Simulation summary

| Formula | Space group | Case | Theory | Remark | Result |
|---|---|---|---|---|---|
| orthorhombic In4NP3 | Pmm2, orthorhombic | S substituting for N (S_N), substituted fraction x = 1/4 | hybrid DFT (HSE06) | - | theoretical widest gap near the Fermi level 0.318 eV; theoretical gap between filled and empty levels 0.000 eV |
| orthorhombic AlYO3 | - | Cd substituting for Al (Cd_Al), substituted fraction x = 1/8 | hybrid DFT (HSE06) | - | theoretical widest gap near the Fermi level 6.013 eV; theoretical gap between filled and empty levels 0.774 eV; net spin moment of the cell 1 μB; largest spin moment on one atom 0.193 μB |
| monoclinic RhRb4O4 | C2/m, monoclinic | - | TASK | doubtful | hole mass (harmonic mean over directions) 7.429 m_e |
| IrRhCoCu | P3m1 | Ni substituting for Co, 1 in 9 | DFT (r2SCAN) | doubtful: it includes the strain energy of another functional's geometry | substitution energy 0.14 eV |
| Pd7InSb2As2 | C2/m | - | DFT (r2SCAN) | - | shortest distance between two atoms 2.439 Å |
| tetragonal Co2CaSb2 | I4/mmm, tetragonal | (101)-oriented surface, slab thickness = 11.8 Å | DFT (r2SCAN) | - | mean distance to the nearest neighbour 2.619 Å; distance between the film's outermost nuclei 11.58 Å; shortest distance between two atoms 2.475 Å |
| trigonal Al2WTa5C4 | P-3m1, trigonal | neutral W on the Ta site (W_Ta) (site 3 of 3), relative to the pure elements, supercell of 48 atoms | DFT (PBEsol) | - | defect formation energy 1.75 eV |
| SrPdGa2 | R-3m | - | mBEEF | - | density of states within about 0.2 eV of the Fermi level 0.738 states/eV per atom; mean Fermi velocity 4.751 10⁵ m/s |
| monoclinic LuYO3 | Cm, monoclinic | Zr substituting for Lu (Zr_Lu) (site 2 of 3), substituted fraction x = 1/6 | hybrid DFT (HSE06) | - | lattice constant a 13.78 Å; lattice constant b 3.444 Å; lattice constant c 8.473 Å; mean distance from the doped site to its 6 nearest neighbours 2.265 Å; change in volume per atom -0.576 % |
| orthorhombic Fe5As | Cmmm, orthorhombic | - | PBEsol+DMFT | - | largest lasting moment of a d shell in the paramagnet 2.043 μB; largest instantaneous moment of a d shell 2.443 μB |
| Hf2TiV2N5 | R3m | O substituting for N (site 1 of 5), 1 in 20 | DFT (PBEsol) | doubtful: the cells may be in different spin or electronic states, so their differences needn't come from the stated change | net spin moment of the cell 0.204 μB |
| Cd3ZnS2Te2 | P3m1 | (11-20) surface, 4.3 Å film | N12-SX | doubtful: it includes the strain energy of another functional's geometry | surface energy 0.17 J/m2 |
| Zr2TaNbNi4Ge8 | I4mm | - | hybrid DFT (HSE06) | doubtful: it includes the strain energy of another functional's geometry | energy of mixing from ZrNbNi2Ge4 and ZrTaNi2Ge4 in the P4mm structure 22.80 meV/atom |
| rhombohedral Sb2Se2Te | R-3m, rhombohedral | P substituting for Se (P_Se), substituted fraction x = 1/14 | PBEsol+D3(BJ) | doubtful: it includes the strain energy of another functional's geometry | substitution energy 1.02 eV |
| K2YSbS4 | P2/m | neutral S vacancy (next to 2 Sb and 1 Y), 32-atom cell, from the pure elements | PET-OMat-S (machine-learned potential) | - | defect formation energy 2.56 eV |
| Nb6Mn3O11 | P-3m1 | neutral Ar interstitial, 40-atom cell | PBEsol+DMFT | not the ground state | largest lasting moment of a d shell in the paramagnet 4.858 μB; largest instantaneous moment of a d shell 4.873 μB |